| Formula | Space group | System | Method | Remark | ¹⁷⁷Hf Fermi contact hyperfine interaction [MHz] | Axial part (A∥ − A_iso)/2 of the ¹⁷⁷Hf hyperfine tensor [MHz] |
|---|---|---|---|---|---|---|
| HfO2 | Pca2_1 | C–Mg complex (C(O)–Mg(Hf)), charge +1, spin 1/2, on the O site with 3 Hf at a mean 2.10 Å, about C1 symmetry, nucleus: Hf with 6 O at 2.10 to 2.26 Å and 1 C at 2.26 Å, 2.26 Å from the atom with the most spin | r²SCAN on HSE06 geometries | the electron may be partly the host's own; the isotropic part lacks core polarization | -17.0 | 4.36 |